Task: estimate the r²SCAN+rVV10 result for wurtzite GaN with 25% Nd on the cation sublattice (fully relaxed, single Ga36Nd12N48 SQS).
Answer: average Born effective charge of Ga perpendicular to the c axis 2.73 e, mean BEC of Ga along c 2.80 e, average Born effective charge of Nd perpendicular to the c axis 3.47 e, mean BEC of Nd along c 3.70 e, average Born effective charge of N perpendicular to the c axis -2.91 e and mean BEC of N along c -3.02 e